Simulation summary

Task: estimate the HISS result for monoclinic Co₂Ni₈Zn (C2/m).
Answer: calculated E_g 0.0 eV

Q: What does HSEsol give for the (010) surface of CoIn2 (Fddd) (9.4 Å film) (remark: doubtful)?
A: The work function Φ is 4.0 eV.